With G0W0@ωB97X-D3(BJ)//ωB97X-D3(BJ), we obtain for gaseous BrF (name: bromine monofluoride) a binding energy of occupied level 1 counted down from the HOMO, degenerate levels counted once of 11.8 eV, a binding energy of occupied level 2 counted down from the HOMO, degenerate levels counted once of 16.5 eV and a binding energy of occupied level 3 counted down from the HOMO, degenerate levels counted once of 17.3 eV.
With LAK on r2SCAN geometries, we obtain for an O atom (bonded to 4 In; 3.33 Å from the defect) at an O vacancy (charge 0; the missing O was bonded to 4 In; nearest metals In at 1.7 Å, In at 2.2 Å, In at 2.3 Å, In at 2.6 Å and In at 3.8 Å) in In₂O₃ (amorphous) (remark: such values missed their lab check; a learned potential made the glass; it may ionize in a larger cell; includes a lasting rearrangement of the glass) a ¹⁷O quadrupole coupling C_Q (eQV_zz/h) of 1.67 MHz.